Calculated properties

Compound & Symmetry & experimental value & Method & Result \\
\hline
Y16MnW7O48 & P1 & - & DFT (r2SCAN) & ρ 6.31 g/cm^3; decomposition energy (negative if stable) 38 meV per atom; cohesive energy (E$_{coh}$) 6.86 eV per atom \\
VMnSb2 & P-3m1 & - & DFT (r2SCAN) & ρ 6.82 g/cm^3; decomposition energy (negative if stable) 43 meV per atom; DOS at the Fermi level 0.42 per eV per atom \\
La2WN3 & C2/m & - & DFT (r2SCAN) & ρ 8.93 g/cm^3; decomposition energy (negative if stable) 54 meV per atom; cohesive energy (E$_{coh}$) 6.33 eV per atom; DOS at the Fermi level 0.39 per eV per atom \\
Y2FeSbO7 & Imma & Y2FeSbO7 (pyrochlore, Fd-3m): density 5.811 g/cm³ (powder, calculated from X-ray cell) & DFT (r2SCAN) & ρ 5.80 g/cm^3; decomposition energy (negative if stable) 10 meV per atom; cohesive energy (E$_{coh}$) 5.93 eV per atom \\
ErAsSe & Pnma, No. 62 & - & DFT (r2SCAN) & ρ 8.18 g/cm^3; decomposition energy (negative if stable) -23 meV per atom; DOS at the Fermi level 0.01 per eV per atom \\
Y$_{2}$Pt$_{3}$Cu & R$\bar{3}$m, No. 166 & - & DFT (r2SCAN) & ρ 12.69 g/cm^3; decomposition energy (negative if stable) 35 meV per atom; cohesive energy (E$_{coh}$) 5.89 eV per atom; DOS at the Fermi level 0.53 per eV per atom \\
ZrCl & R$\bar{3}$m, No. 166 & - & r2SCAN+D4 & ρ 4.57 g/cm^3; decomposition energy (negative if stable) -60 meV per atom; DOS at the Fermi level 0.22 per eV per atom \\
matlockite-type SrClF & P4/nmm, No. 129 & - & r2SCAN+rVV10 & ρ 4.05 g/cm^3; decomposition energy (negative if stable) -63 meV per atom; cohesive energy (E$_{coh}$) 5.06 eV per atom \\
InSb2Te4 & R-3m & - & r2SCAN+rVV10 & ρ 6.46 g/cm^3; decomposition energy (negative if stable) 38 meV per atom; cohesive energy (E$_{coh}$) 2.77 eV per atom; DOS at the Fermi level 0.45 per eV per atom \\
Ba6Ge2O & P21/c & - & DFT (r2SCAN) & ρ 4.80 g/cm^3; decomposition energy (negative if stable) 59 meV per atom; cohesive energy (E$_{coh}$) 3.53 eV per atom \\
cobalt blue (CoAl$_{2}$O$_{4}$) & - & density 4.43 g/cm³ (spinel) & DFT (r2SCAN) & ρ 4.44 g/cm^3; decomposition energy (negative if stable) -15 meV per atom; cohesive energy (E$_{coh}$) 6.04 eV per atom \\
Hf3NbMn8 & P3m1 & - & DFT (r2SCAN) & ρ 9.47 g/cm^3; decomposition energy (negative if stable) -1 meV per atom; cohesive energy (E$_{coh}$) 4.44 eV per atom; DOS at the Fermi level 0.52 per eV per atom \\